Calculations on ordered Cs₀.₂₅Na₀.₅Li₀.₂₅Cl [Cmcm, orthorhombic] with DFT-HSE06 yield a calculated Eg of 6.53 eV.
Calculations on Ba₆RhAu₂ [P2₁/c, monoclinic] with DFT-r2SCAN yield a ρλ product along the least favorable axis of 66.4 ×10⁻¹⁶ Ω m².
Calculations on Ba₂InF₈ [C2/m, monoclinic] with DFT-r2SCAN yield a band gap pressure coefficient of -50.4 meV/GPa, a calculated slope of Eg versus the natural logarithm of volume of 2.44 eV, a calculated logarithmic volume derivative of the minimum direct bandgap of 2.71 eV, a logarithmic volume derivative of the magnetic moment of 0.03 and a bulk modulus (K) of 48.4 GPa.
With r²SCAN+rVV10, we obtain for ordered La₃SbTe₀.₅S₁.₅ [C2/m, monoclinic] an occupied S 3p band center relative to the Fermi level of -4.57 eV.
With DFT-r2SCAN, we obtain for YNpO₄(OH)₂ [P-1, triclinic] a number of electrons in occupied 2p states per O atom of 4.6, a band center ε_2p − E_VBM of occupied O states of -2.34 eV, a number of electrons in occupied 1s states per H atom of 0.3 and a band center ε_1s − E_VBM of occupied H states of -5.32 eV.
Calculations on Ni₂Ge₃ [Pnma, orthorhombic] with DFT-r2SCAN yield a Ni 3d partial density of states at the Fermi level per eV per Ni atom of 0.19, a Ge 4s partial density of states at the Fermi level per eV per Ge atom of 0.030 and a Ge 4p partial density of states at the Fermi level per eV per Ge atom of 0.17.
With DFT-r2SCAN, we obtain for V2Pd6Zn [Fmmm] a Zn quadrupolar coupling constant CQ (absolute value) of 3.65 MHz and a max. NQR freq. (Zn) of 1.00 MHz.
With DFT-r2SCAN, we obtain for Ti₂MnB₂ [P4/mbm, tetragonal] a number of electrons in occupied 3d states per Ti atom of 2.9, an occupied Ti 3d band center relative to the Fermi level of -2.16 eV, a number of electrons in occupied 3d states per Mn atom of 5.9, an occupied Mn 3d band center relative to the Fermi level of -1.49 eV, a number of electrons in occupied 2p states per B atom of 2.7 and an occupied B 2p band center relative to the Fermi level of -3.11 eV.
Calculations on C7H5N [C2/c] with r²SCAN+rVV10 yield a heat of formation of 0.20 eV per atom.
Calculations on LuCuB₅O₁₀ [Ibam, orthorhombic] with DFT-r2SCAN yield a conduction-band density-of-states effective mass of 15 m₀, an effective density of states in the conduction band at room temperature of 1.4e+21 cm^-3, a separation between the lowest conduction band and the next one of the same spin of 0.00 eV, an energy offset to the CBM of the other spin channel of 3.26 eV, a hole effective mass mh* of 7.9 m₀ and a hole density-of-states effective mass of 4.5 m₀.
With r²SCAN+rVV10, we obtain for Rb₃Bi₂USe₆ [C2/m, monoclinic] a hole effective mass along [010] of 46 m₀.
Calculations on ScHfPt6 [P4/mmm] with DFT-r2SCAN yield a total DOS at the Fermi energy calculated with SOC of 0.48 per eV per atom and a binding energy per atom relative to free atoms (SOC included) of 6.24 eV per atom.
Calculations on YZr₃F₁₅ [P-1, triclinic] with DFT-r2SCAN yield a cell volume per atom of 13.2 Å³ per atom.
With DFT-r2SCAN, we obtain for Sr2NiSn2 [C2/m] a ρλ product along the least favorable axis of 45.0 ×10⁻¹⁶ Ω m².
Calculations on AgIn₂Ga [Amm2, orthorhombic] with DFT-r2SCAN yield a heat of formation of 0.03 eV per atom.
With r²SCAN+rVV10, we obtain for C14H15FO3S [P-1] a number of electrons in occupied 3p states per S atom of 4.0, a band center ε_3p − E_VBM of occupied S states of -2.08 eV, a number of electrons in occupied 2p states per F atom of 5.3 and a band center ε_2p − E_VBM of occupied F states of -6.00 eV.
With DFT-r2SCAN, we obtain for LaPd₂Al₂ [I4/mmm, tetragonal] a La 5d partial density of states at the Fermi level per eV per La atom of 1.03, a La 4f partial density of states at the Fermi level per eV per La atom of 0.095, a Pd 4d partial density of states at the Fermi level per eV per Pd atom of 0.26 and an Al 3p partial density of states at the Fermi level per eV per Al atom of 0.69.
With r²SCAN+rVV10, we obtain for K₂CeU₂Se₆ [C2/m, monoclinic] a cell volume per atom of 32.8 Å³ per atom.
Calculations on Tl₅Hg₂I₄Br₅ [I4/mcm, tetragonal] with DFT-HSE06 yield a calculated Eg of 2.80 eV.
Calculations on Cs₂Rb₂ZnAs₂ [R-3m, rhombohedral] with DFT-HSE06 yield a calculated Eg of 1.26 eV.
Calculations on Ca₄AsSe₂Cl [I4/mmm, tetragonal] with r²SCAN+rVV10 yield a distance to the convex hull of 3 meV per atom, an atomization energy per atom of 4.49 eV per atom and a ρ of 3.47 g/cc.
With r²SCAN+rVV10, we obtain for PdTe₂ [C2/m, monoclinic] a number of electrons in occupied 4d states per Pd atom of 9.2, an occupied Pd 4d band center relative to the Fermi level of -3.75 eV, a number of electrons in occupied 5s states per Te atom of 1.9, an occupied Te 5s band center relative to the Fermi level of -11.87 eV, a number of electrons in occupied 5p states per Te atom of 4.1 and an occupied Te 5p band center relative to the Fermi level of -3.70 eV.
With DFT-r2SCAN, we obtain for Mg₈PdAu₂ [C2/m, monoclinic] a single-crystal elastic constant C44 of 40.5 GPa, a single-crystal elastic constant C55 of 17.4 GPa, a single-crystal elastic constant C66 of 27.1 GPa, a single-crystal elastic constant C15 of -6.8 GPa, a single-crystal elastic constant C25 of -0.2 GPa and a single-crystal elastic constant C35 of 4.1 GPa.
With DFT-r2SCAN, we obtain for V3W3Al2 [R32] an ε2 at 3 eV excluding the intraband (Drude) term of 22 and an ε2 at 5 eV excluding the intraband (Drude) term of 11.
Calculations on SrNi₄In₆ [I-42m, tetragonal] with DFT-r2SCAN yield a heat of formation of -0.29 eV per atom.
With DFT-r2SCAN, we obtain for CsHSeO₄ [P2₁/c, monoclinic] a mean Bader effective charge QB of Cs of 0.93 e, a mean Bader effective charge QB of H of 0.65 e, a mean Bader effective charge QB of Se of 2.93 e and a mean Bader effective charge QB of O of -1.13 e.
Calculations on Ti₂FeNi [P4/mmm, tetragonal] with DFT-r2SCAN yield a local magnetic moment on Ti of -0.43 Bohr magnetons, a local magnetic moment on Fe of 1.63 Bohr magnetons and a local magnetic moment on Ni of 0.11 Bohr magnetons.
Calculations on K₄NiF₆ [R-3c, rhombohedral] with r²SCAN+U yield a number of electrons in occupied 3p states per K atom of 6.0, a band center ε_3p − E_VBM of occupied K states of -10.77 eV, a number of electrons in occupied 3d states per Ni atom of 8.2, a band center ε_3d − E_VBM of occupied Ni states of -1.43 eV, a number of electrons in occupied 2p states per F atom of 5.8 and a band center ε_2p − E_VBM of occupied F states of -1.98 eV.
With DFT-r2SCAN, we obtain for Ce₃ThPu₂N₆ [C2/m, monoclinic] a total magnetic moment per atom of 0.00 Bohr magnetons per atom.
With r²SCAN+U+rVV10 shifted to the HSE06 gap, we obtain for Tl₂CdMnCl₆ [R-3, rhombohedral] a zero-frequency electronic refractive index of 1.97, an ion-clamped dielectric constant of 3.87, a refractive index at 589 nm of 2.02, a long-wavelength Δn of 0.024, a Δn(589 nm) of 0.026 and an Abbe number of 27.
With DFT-HSE06, we obtain for AgCmS₂ [P2₁/c, monoclinic] a calculated Eg of 2.13 eV.
With DFT-r2SCAN, we obtain for Sc₃O [P6₃22, hexagonal] a G of 51.0 GPa, an E of 129 GPa, a Poisson's ratio (μ) of 0.26, a ρ of 3.53 g/cc, a bulk modulus (K) of 90.9 GPa and a universal anisotropy index (5G_V/GR + KV/KR − 6) of 0.13.